Calculated properties

When a neutral Al-on-Pd antisite in BaPd2Al9 (P6/mmm) (24-atom cell) is calculated with HSE06, the N(E) within ~0.4 eV of EF is 0.351 states/eV per atom. We ran PET-OMat-S (machine-learned potential) on Zr₃Se (I4̄) and found that its elastic modulus C44 is 49.41 GPa, its ν (Hill average) is 0.295, its isotropic aggregate VP is 5.002 km/s, its polycrystalline shear wave velocity is 2.696 km/s and its Debye temperature from elastic constants is 325.8 K. We ran AM05 on a (001) surface slab of Ag₈Cu (around 11 Å thick, {311} surface in the parent cubic setting, substitutional Zn on the outermost Ag sites) and found that its vacuum work function is 3.9 eV. When a neutral tellurium vacancy (V(Te)) (site 4 of 6) in Cd₄HgZnTe₆ (Cm) (supercell size: 36 atoms, reference: pure elements) is calculated with r2SCAN, the formation energy is 2.0 eV. When a neutral Mg vacancy (6-fold site) in SrMg5Bi4 (P-3m1) (40-atom cell) is calculated with HSE06, the calculated width of the largest electronic gap close to EF is 0.527 eV and the calculated E_LUMO − E_HOMO is 0.000 eV. When the (100) ordered Sn₀.₂₅Ge₀.₇₅ surface (P2/m) (H-capped slab of thickness 20.5 Å) is calculated with r2SCAN (remark: doubtful: a label or description may not fit the structure that was computed), the γ (relative to bulk and molecular H₂) is 0.273 J m⁻². We ran PBEsol on a neutral cobalt vacancy (V(Co)) (next to 5 Co and 7 Ni) in CoNi (Pmmn) (in the nickel-rich limit, using a cell of 24 atoms) and found that its formation energy is 1.9 eV. We ran PBEsol on the (110) LaNb₂O₆ surface (C2/m) (thickness t = 14.7 Å) and found that its ionization potential is 3.7 eV. We ran HISS on the (112̄0) SrMg₅P₄ surface (P3̄m1) (thickness t = 8.4 Å) and found that its calculated energy gap is 2.3 eV. When the (101̄1) potassium niobium oxide surface (R3̄) (thickness t = 9.1 Å) is calculated with HSEsol, the E_vac − E_CBM is 1.5 eV. We ran PBEsol on ordered Mg₀.₅Zn₁.₅GeO₄ (R3̄m) and found that its K0 is 183 GPa. When the (110) ZrPtZnIn surface (F4̄3m) (thickness t = 4.6 Å) is calculated with PBEsol, the surface formation energy is 1.3 J m⁻². We ran HSE06+D3(BJ) on 1T-vanadium disulfide (P3̄m1) and found that its maximum atom-resolved spin moment is 1.194 Bohr magnetons. We ran r2SCAN+D3(BJ) on bromine at the selenium position (Br(Se)) (site 3 of 3) in ordered GaSe₀.₇₅S₀.₂₅ (Pmc2₁) (1 of 12 replaced) and found that its unit-cell parameter a is 3.715 angstrom, its unit-cell edge length b is 6.441 angstrom, its lattice constant c is 16.02 angstrom, its average nearest-neighbor distance at the 3-coordinate dopant site is 2.718 angstrom and its volumetric strain based on volume per atom is 0.416 %. We ran PBEsol on a neutral vanadium-on-gold antisite defect in V₅Au (Cmmm) (24-atom simulation cell) and found that its N(E) within ~0.4 eV of EF is 1.074 states/eV per atom. We ran HISS+SOC on a 2D slab of CaTlI₃ (P2₁/m) (thickness 1 layer) and found that its ionization potential is 6.6 eV. We ran HSE06 on Fe₈Pt (I4/mmm) and found that its N(E) within ~0.4 eV of EF is 0.443 states/eV per atom, its spin polarization near the Fermi level is -47.93 % and its maximum atom-resolved spin moment is 3.184 Bohr magnetons. We ran HSE06 on the (001) ordered Ga₀.₄Al₀.₆N surface (I4/mmm) (thickness t = 10.3 Å) and found that its surface formation energy is 1.6 J m⁻². We ran r2SCAN on Ti₂RhPtCu₂Al₂ (P4̄m2) and found that its volume is 14 Å³/atom. We ran r2SCAN+rVV10 on vanadium at the iron position in cubic perovskite BaFeO₃ (1 of 7 replaced) and found that its N(E) within ~0.4 eV of EF is 0.141 states/eV per atom, its spin polarization near the Fermi level is 40.09 %, its total spin magnetic moment of the cell is 24.97 Bohr magnetons and its maximum atom-resolved spin moment is 3.489 Bohr magnetons. We ran PBEsol on CuAlSeTe (Cc) and found that its K0 is 65 GPa. We ran AK13 on manganese at the zinc position (Mn(Zn)) in LiNbO3-type zinc metatitanate (dopant: Mn, 25%) and found that its calculated width of the largest electronic gap close to EF is 1.650 eV and its calculated E_LUMO − E_HOMO is 1.650 eV. Experimentally, undoped ZnTiO3 (R-3) has a band gap of 3.1 eV. We ran r2SCAN+D3(BJ) on As substituting for Te (site 1 of 4) in HfZr2Se2Te4 (P1) (1 in 16) and found that its unit-cell parameter a is 3.901 angstrom, its unit-cell edge length b is 6.576 angstrom, its lattice constant c is 10.30 angstrom, its average nearest-neighbor distance at the 3-coordinate dopant site is 2.614 angstrom and its volumetric strain based on volume per atom is -1.562 %. We ran SCAN on Na₄SnSe₄ (P4̄2₁c) and found that its calculated energy gap is 2.0 eV. In experiments on Na4SnSe4 (tetragonal), the band gap is 2.17 eV (single crystal).